Simulation summary

formula; space group; case; functional; remark; result
gaseous SbH2Br; -; name: bromodihydridoantimony; r2SCAN-D4//ωB97X-D3(BJ); not checked against measurements; "vertical ionization energy 9.51 eV; IP_ad (cation rearranges during geometry optimization) 9.13 eV; EA_v 0.33 eV; adiabatic electron affinity 1.22 eV; first VDE of the corresponding monoanion 2.05 eV"
polar Pca2₁ orthorhombic HfO2; -; on a (111) polar-phase template at -1% epitaxial strain, each phase in its own minimum-energy orientation; HSE06 on r2SCAN+rVV10 geometries; not checked against measurements; ΔE vs. polar Pca21 film 0.0 meV per formula unit
gaseous IrH(acac)(OH); -; acac: acetylacetonate; PBE0-D3(BJ)//ωB97X-D3(BJ); -; triplet energy relative to the singlet state 20.6 kJ mol⁻¹
TaN(001)/a-HfO2/TaN(001) stack with 4.8 excess O nm⁻² and an interstitial H; -; distance to the outermost electrode plane 1.8 Å, interface 1, sheet density 8.0×10¹³ cm⁻²; PBEsol; "one site in one model; not checked against measurements"; defect formation energy for electrons exchanged with the electrode Fermi level, with respect to H2 molecules 0.22 eV
TS for the gas-phase reaction of MoOCl4 with cyclo[OSiH2OSiH2OSiH2] to give MoO(OSiH2OSiH2OSiH2Cl)Cl3; -; "singlet path; second reactant: a molecular model of a siloxane ring of three Si; surface modeled: silica"; ωB97X-D3(BJ); -; "length of the forming Si–Cl bond 2.29 Å; Mayer bond order between the bond-forming Si and Cl atoms 0.70"
MoCl(OH) + O⁺ + 2e⁻ channel in the electron ionization of gas-phase MoOCl(OH); -; -; PBE0-D3(BJ)//ωB97X-D3(BJ); not checked against measurements; thermodynamic threshold (T = 0 K) 20.31 eV
Si-N bond breaking by H2O (aqueous, Si3N4 cluster model Si(NH2)2F-NHSiH3); -; microsolvated by 3 additional waters, in pure water, associative channel; PBE0-D3(BJ)/SMD//B3LYP-D4; "this method missed its lab check; the vibrations don't confirm a saddle"; Gibbs energy at 25 °C of the fifth transition state, in which the silicon–nitrogen bond breaks, measured from the separate reactants 21.3 kJ mol⁻¹
B4 ZnO; -; Mg-for-Zn substitution neighboring H at an interstitial site, charge +1, Cs symmetry, atom: the defect's H, with 1 O as neighbours; r2SCAN; -; "d(H···O) to the closest acceptor that O–H points towards 2.59 Å; R(O···O) to the nearest acceptor faced by the O–H group 3.4 Å; θ(O-H...O) to the closest acceptor in front of the O-H bond 141 degrees"
Al0.75Sc0.25N constrained to the flat-layered hexagonal structure and containing 6.25% Zn on a cation basis plus compensating V_N on 2.08% of the N sublattice; -; fully relaxed, single Al33Sc12Zn3N47 SQS; HSE06 on r2SCAN+rVV10 geometries; not checked against measurements; "VBM position with the wurtzite VBM as zero, anion-aligned 0.95 eV; conduction-band offset relative to the wurtzite phase, aligned at the anions -0.09 eV"
a-In–Ga–Zn–O with cation ratio In:Ga:Zn = 2:2:1; -; O atom (neighbours Zn at 1.89 Å (which has 4 O), In at 2.05 Å (6 O), In at 2.12 Å (6 O)), melt-quench model no. 3, without defects, 1 eV smearing, energy calibration from the experimental ZnO peak position; LAK with a full core hole on r2SCAN geometries; "not checked against measurements; a learned potential made the glass"; "maximum cross-section σ_max of the 1st of 3 O K-edge absorption peaks 1.10 Mb; oxygen K-edge photoabsorption cross section at peak 2 of 3 0.67 Mb; σ_peak (O K-edge XAS, peak 3 of 3) 0.49 Mb"
m-ZrO2; -; C-for-O substitution, charge +1, spin 1/2, on the O site with 3 Zr at a mean 2.09 Å, about C1 symmetry, nucleus: Zr with 6 O at 2.08 to 2.26 Å and 1 C at 2.29 Å, 2.29 Å from the atom with the most spin; DD-PBE0 on HSE06 geometries; "this charge is never the stable one; the isotropic part is numerically unsure by about 3 MHz; the isotropic part lacks core polarization"; ⁹¹Zr isotropic hyperfine coupling constant -8.06 MHz
V_N at a (10-10) 180° domain wall in wurtzite AlN; -; IDB* zigzag inversion boundary, net charge +3 on the defect, defect density on the wall 1 per 185 Å²; r2SCAN+rVV10; "not checked against measurements; uncorrected for its images' field, which can attract the wall"; "energy of attraction between the defect and the domain wall (negative if they repel) 0.528 eV; magnitude of the energy change of the defect from one domain to the other 0.000 eV"
toluene adsorbed on α-cristobalite SiO2(101) with 4.9 single silanols per nm²; -; non-dissociative adsorption, θ = 0.61 nm⁻²; r2SCAN+rVV10; -; "deformation energy of the substrate 0.12 eV; ΔE_def of the adsorbate 0.00 eV; interaction energy between the distorted adsorbate and distorted surface -0.77 eV; Ec^nl contribution to E_ads -0.30 eV"
Tl-doped β-Ga2O3 (C2/m, 8.33% of Ga sites substituted, 3.2×10²¹ cm⁻³); -; dopants: neutral and periodic, site neighbors: 6 O, lattice: undoped r2SCAN, site symmetry: m, SOC: off; TASK on r2SCAN geometries; the same calculation in HSE06 missed its lab check; calculated bandgap shift upon doping, measured between the host-like band edges -0.494 eV
the reaction H2* → 2 H* on Ru(0001) precovered with 1.9 dmpd per nm²; -; 1.59 nm² cell, dmpd: 2,4-dimethylpentadienyl; rev-vdW-DF2; "this method missed its lab check on clean surfaces' barriers; the clean surface's cell may differ in width"; ETS(covered) − ETS(clean), both relative to the gas phase 0.27 eV
gas-phase dissociative ionization e⁻ + CuCl(vtms) → Cu(vtms) + Cl⁺ + 2 e⁻; -; vtms: vinyltrimethylsilane; r2SCAN-D4//ωB97X-D3(BJ); not checked against measurements; thermodynamic threshold (T = 0 K) 18.32 eV
cubic ZnTe; F-43m; I-for-Te substitution; r2SCAN+rVV10 with HSE06 band edges; this method missed its lab check; "max. stable charge state q 1 e; lowest thermodynamically stable charge state -1 e"
CN⁺ + Br + 2e⁻ channel in electron ionization of gaseous BrCN; -; parent molecule: cyanogen bromide; ωB97M-V//ωB97X-D3(BJ); -; thermodynamic threshold (T = 0 K) 17.79 eV
cubic ordered Si0.5Ge0.5; F-43m; Ge PKA, PKA coordinated by 4 Si, 144-atom supercell, 0 K, recoil about 3° off [110] and 33° from the direction to a bonded neighbor, impact parameter 0.2 Å with the Ge atom 3.9 Å ahead, single trajectory, PKA energy 27.1 eV; r2SCAN molecular dynamics; -; "time of maximum E_pot 148.5 fs; PKA displacement magnitude Δr at maximum E_pot 4.16 Å; shortest Ge-Ge interatomic distance in the supercell during the trajectory 1.79 Å; d_min(Ge–Si) reached in the cell 1.79 Å; shortest Si-Si interatomic distance in the supercell during the trajectory 1.97 Å"
amorphous Al2O3 with 7.2 OH per nm²; -; "bis(tert-butylimido)bis(dimethylamido)molybdenum adsorbed on a full inhibitor layer of bis(dimethylamino)dimethylsilane (bound by SiMe2(NMe2)2 + H* → SiC4H12N* + C2H7N; 1.8 per nm²), 1.11 nm² cell, gas at 10 Pa"; transition-state theory on HSE06-D3(BJ)//r2SCAN+rVV10; "not checked against measurements; crowded by its periodic images; one patch of a glass that a learned potential made; the slab has a lower form; with estimated vibrations"; log10 of the fractional coverage of physisorbed or chemisorbed intact molecules in equilibrium with the gas at 250 °C, not counting reactions -9.4
low-density a-InGaZnO4 model with ρ = 5.53 g·cm⁻³; -; "O atom (neighbours Zn at 2.06 Å (which has 4 O), In at 2.09 Å (5 O), In at 2.12 Å (3 O), In at 2.17 Å (5 O); 2.53 Å from the defect) at an O vacancy holding one H (charge -1; as H on metal; the missing O was bonded to 1 In, 1 Ga and 1 Zn; nearest metals Ga at 1.8 Å, Zn at 1.9 Å, In at 2.6 Å, Ga at 2.8 Å and Ga at 3.4 Å)"; r2SCAN; "not checked against measurements; a learned potential made the glass; metals trap two of the electrons, and in HSE06 such forms are almost never as stable as charge +1; without the cell's charged background, about 0.2 eV higher per unit of positive charge; with the core hole its sign may differ"; "initial-state O 1s core-level shift (CLS) from the mean O binding energy in the defect-free film 0.62 eV; initial-state chemical shift of the O 1s XPS binding energy from the same atom's defect-free value 0.58 eV"
1T-SnS2 monolayer, free-standing, with one top-side S point vacancy and one Al atom; -; adatom binding site reached from the lower side; r2SCAN+rVV10; the spin state depends on the k-mesh; "Hirshfeld atomic spin moment, Al 0.01 μB; N↑ − N↓ 1 μB"
the gas-phase ion-pair formation e⁻ + Si(CF3)F → Si(CF3)⁺ (rearranged) + F⁻ + e⁻; -; -; r2SCAN-D4//ωB97X-D3(BJ); not checked against measurements; thermodynamic threshold (T = 0 K) 9.62 eV
amorphous In-Ga-Zn oxide (In:Ga:Zn = 4:1:1); -; "O atom (bonded to 2 In and 1 Ga; 1.56 Å from the defect) at interstitial H (charge -1; as a hydroxyl; nearest metals In at 2.4 Å, In at 2.4 Å, In at 2.5 Å, In at 2.9 Å and Ga at 3.0 Å)"; r2SCAN; "not checked against measurements; a learned potential made the glass; metals trap two of the electrons, and in HSE06 such forms are almost never as stable as charge +1; includes a lasting rearrangement of the glass; without the cell's charged background, about 0.2 eV higher per unit of positive charge; with the core hole its sign may differ"; "initial-state O 1s core-level shift (CLS) from the mean O binding energy in the defect-free film -0.23 eV; initial-state chemical shift of the O 1s XPS binding energy from the same atom's defect-free value -0.39 eV"
Al0.67Sc0.33N (wurtzite, anion-site occupancy: C 4.17%, O 4.17%); -; fully relaxed, single Al32Sc16C2N44O2 SQS; r2SCAN; not checked against measurements; "lattice parameter a 3.277 Å; c-axis length 4.976 Å"
gaseous TiCp2Me⁻; -; anion of: bis(cyclopentadienyl)(methyl)titanium; ωB97M-V//ωB97X-D3(BJ); -; spin multiplicity of the ground state 3
tetragonal LaIrGe3; I4mm; crystal structure from r2SCAN; HSE06 + Boltzmann transport with a constant mean free path; the same calculation in r2SCAN missed its lab check; "295 K Hall concentration (unsigned, from the mean Hall coefficient) 3.04 ×10²² cm⁻³; Hall mobility at 295 K normalized to a 1 nm mean free path 0.905 cm²/Vs"
AlMe2Cl adsorbed on diamond(100)-(2×1), with one H on each dimer atom; -; coverage 0.99 per nm², intact; ωB97M-V//r2SCAN+rVV10; "not checked against measurements; counts from the monomer, though the vapour can be largely dimers"; adsorption energy, defined as E(adsorbate/surface) − E(surface) − E(free adsorbate) -0.54 eV
gaseous OAc; -; name: the neutral radical of the acetato ligand; ωB97X-D3(BJ); -; "E_ZPE 1.289 eV; lowest harmonic vibrational wavenumber 28 1/cm; highest normal-mode frequency (harmonic) 3184 1/cm"
electron-impact fragmentation of Si(CF3)F gas into the positive ion SiF⁺ and the negative ion CF3⁻; -; -; B2GP-PLYP-D3(BJ)//ωB97X-D3(BJ); not checked against measurements; thermodynamic threshold (T = 0 K) 8.60 eV
H at the coincidence interface of Rh(111) with N-terminated TiN(111); -; most stable site, one solute atom per 1.00 nm², matched at 16:13 surface cells, rotated by 13.9°, TiN strained by -0.4% and -0.4%; r2SCAN; an idealized interface, with no sites tried inside the TiN; "d_min(H-Rh) at the H solute 1.87 Å; Bader charge on the H solute atom -0.11 e; Voronoi volume VV of solute H 7.4 Å^3"
bcc tantalum (110)/(114) grain boundary (Σ3, asymmetric tilt about [1-10]); -; -; r2SCAN; "this method missed its lab check; may depend on the cell's size"; "grain boundary energy (γgb) 1.08 J m⁻²; interfacial excess volume per unit area 0.15 Å"